Simulation summary

Within HSE, CaLaCuGa (space group F-43m) is found to have a N(E) within ~0.2 eV of EF of 0.549 states/eV per atom, an average Fermi velocity of 4.970 10⁵ m/s, a Voigt–Reuss–Hill shear modulus of 26.25 GPa, a VRH Young's modulus of 66.53 GPa, an elastic stiffness c11 of 71.74 GPa and an elastic stiffness c12 of 35.59 GPa.
Within r²SCAN+SOC, Au4PdYb (space group F-43m) (remark: doubtful) is found to have a N(E) within ~0.2 eV of EF of 2.484 states/eV per atom.
Within HISS, LiAuNb (space group Cmme) (on the lattice of NbAuAg) is found to have a N(E) within ~0.2 eV of EF of 0.307 states/eV per atom.
Ag7Cu (space group Fm-3m) was studied in SG4, where its N(E) within ~0.2 eV of EF equals 0.287 states/eV per atom.
Within HSE, GeSiCSn (space group P-4m2) is found to have a N(E) within ~0.2 eV of EF of 0.105 states/eV per atom.
Within DFT-LDA, AlCuIrHf (space group F-43m) is found to have a N(E) within ~0.2 eV of EF of 0.597 states/eV per atom and an average Fermi velocity of 4.126 10⁵ m/s.
VTaW2C2 (space group Cm) was studied in HSE, where its N(E) within ~0.2 eV of EF equals 0.409 states/eV per atom.
TaNi2Pb (space group Fm-3m) was studied in r²SCAN, where its N(E) within ~0.2 eV of EF equals 0.419 states/eV per atom and its average Fermi velocity equals 5.126 10⁵ m/s.
Within r²SCAN, MgPd2Ag (space group P4/mmm) is found to have a N(E) within ~0.2 eV of EF of 0.226 states/eV per atom, an average Fermi velocity of 9.775 10⁵ m/s, an intraband plasma frequency ωp (isotropic average) of 6.179 eV, a ħω_p,ab of 6.234 eV, an ωp ∥ c of 6.068 eV and a ρ0λ averaged over transport directions of 13.77 10⁻¹⁶ Ω m².
Within HSE, Sn2Ni3Cu3 (space group Fmmm) (-3% biaxial strain in the (100) plane) is found to have a N(E) within ~0.2 eV of EF of 0.346 states/eV per atom, an energy relative to the unstrained structure of 14.88 meV/atom and an average of the two in-plane principal stresses (tension taken as positive) of -6.418 GPa.
Within LDA+SOC, FeZnSe2 (space group P-4m2) (remark: not the ground state) is found to have a N(E) within ~0.2 eV of EF of 1.039 states/eV per atom, a largest local spin magnetic moment μ_spin of 3.161 Bohr magnetons and a maximum on-site orbital magnetic moment (absolute value) of 0.128 Bohr magnetons.
AgLaTe (space group P4/nmm) was studied in TASK, where its N(E) within ~0.2 eV of EF equals 0.177 states/eV per atom.
Nb3Se2Te4 (space group P3m1) was studied in HISS, where its N(E) within ~0.2 eV of EF equals 0.807 states/eV per atom.
ordered RuTa0.5Nb0.5N2 (space group P3m1) was studied in HSE, where its N(E) within ~0.2 eV of EF equals 0.333 states/eV per atom.
epsilon-titanium monoxide (+4.5% biaxial strain in the (0001) plane) was studied in r²SCAN, where its N(E) within ~0.2 eV of EF equals 0.133 states/eV per atom, its energy relative to the unstrained structure equals 56.11 meV/atom and its average of the two in-plane principal stresses (tension taken as positive) equals 18.51 GPa.
Within HSE, Mo5W (space group P-3m1) is found to have a N(E) within ~0.2 eV of EF of 0.343 states/eV per atom.